First-principles data

- PtBaSbH [P3m1, no. 156]: r2SCAN+rVV10 density 8.33 g/cm³, cohesive energy 4.19 eV/atom, states at Fermi level 0.39 per eV per atom
- palladium silicide (PdSi39) [I-4, no. 82]: r2SCAN density 2.48 g/cm³, cohesive energy 4.63 eV/atom
- intermetallic PtCu [Pm-3m, no. 221]: r2SCAN density 16.05 g/cm³, energy above competing phases 60 meV/atom, cohesive energy 4.91 eV/atom, states at Fermi level 1.16 per eV per atom; vs lab value: PtCu (rhombohedral mineral, R-3m): density = 15.63 g/cm³ (calculated from X-ray cell)
- ordered AgBr0.5Cl0.5 [P4/mmm, no. 123]: r2SCAN+rVV10 density 6.18 g/cm³, energy above competing phases 7 meV/atom, cohesive energy 2.83 eV/atom
- intermetallic VCoNi2 [Ama2, no. 40]: r2SCAN density 8.67 g/cm³, cohesive energy 4.84 eV/atom, states at Fermi level 0.537 per eV per atom
- SmF3 [Pnma]: r2SCAN density 6.71 g/cm³, energy above competing phases -1061 meV/atom; vs lab value: density = 6.643 g/cm³ (orthorhombic YF3 type, X-ray density, X-ray diffraction)
- lithium vanadium molybdenum oxide (LiVMoO6) [Cm, no. 8]: r2SCAN+U density 3.97 g/cm³, energy above competing phases 11 meV/atom
- cesium aluminum sulfide (CsAlS2) [C2/c, no. 15]: r2SCAN+rVV10 density 3.10 g/cm³, energy above competing phases -74 meV/atom, cohesive energy 4.23 eV/atom
- intermetallic Ca2Ru2Al [Cmce, no. 64]: r2SCAN density 4.87 g/cm³, energy above competing phases 92 meV/atom, cohesive energy 4.26 eV/atom, states at Fermi level 0.59 per eV per atom
- ordered Na0.5Li0.5O [P63/mmc, no. 194]: r2SCAN density 2.56 g/cm³, energy above competing phases -28 meV/atom, cohesive energy 3.48 eV/atom
- Ca2CuNiN2 [Pmmm]: r2SCAN density 4.29 g/cm³, energy above competing phases 2 meV/atom, cohesive energy 4.42 eV/atom, states at Fermi level 0.22 per eV per atom
- yttrium sulfofluoride [P-3m1, no. 164]: r2SCAN density 3.97 g/cm³, energy above competing phases 32 meV/atom, cohesive energy 5.97 eV/atom; vs lab value: YSF (hexagonal β, P63/mmc): density = 3.97 g/cm³ (X-ray density)
- DyMgCoNi3 [R3m]: r2SCAN density 8.28 g/cm³, energy above competing phases 11 meV/atom, states at Fermi level 0.40 per eV per atom
- Ra5Sc4O11 [I4/mmm]: r2SCAN density 7.18 g/cm³, energy above competing phases 23 meV/atom, cohesive energy 5.98 eV/atom
- La2AgAu [Fm-3m]: PBE density 8.78 g/cm³, energy above competing phases 23 meV/atom, cohesive energy 4.03 eV/atom, states at Fermi level 1.00 per eV per atom
- CsIr2AsP [I4mm]: PBE density 8.70 g/cm³, energy above competing phases -8 meV/atom, cohesive energy 4.93 eV/atom, states at Fermi level 0.26 per eV per atom
- indium oxide fluoride [R-3m, no. 166]: r2SCAN+rVV10 density 6.43 g/cm³, cohesive energy 4.35 eV/atom; vs lab value: InOF (Fddd): density = 6.6 g/cm³
- intermetallic Cs2Pd3Bi [R-3m, no. 166]: r2SCAN density 8.39 g/cm³, energy above competing phases 214 meV/atom, cohesive energy 2.72 eV/atom, states at Fermi level 0.33 per eV per atom
- intermetallic Y5Pd2Tl [Cmcm, no. 63]: r2SCAN density 6.83 g/cm³, energy above competing phases 82 meV/atom, cohesive energy 4.41 eV/atom, states at Fermi level 0.96 per eV per atom
- calcium iridium tantalum oxide (Ca2IrTaO6) [R-3, no. 148]: r2SCAN density 7.68 g/cm³, energy above competing phases 67 meV/atom, cohesive energy 6.28 eV/atom
- K4Pt2B [I4/mmm]: r2SCAN density 3.17 g/cm³, cohesive energy 3.19 eV/atom, states at Fermi level 0.40 per eV per atom
- Zr3PbSi4O16 [I-42d, no. 122]: r2SCAN+rVV10 density 5.32 g/cm³, energy above competing phases 24 meV/atom, cohesive energy 6.68 eV/atom
- lanarkite-type Pb2O5Se: r2SCAN density 7.17 g/cm³, energy above competing phases -15 meV/atom, cohesive energy 3.91 eV/atom
- Ca2Mg2CuP3 [P63/mmc]: r2SCAN+rVV10 density 2.96 g/cm³, energy above competing phases 15 meV/atom, cohesive energy 3.93 eV/atom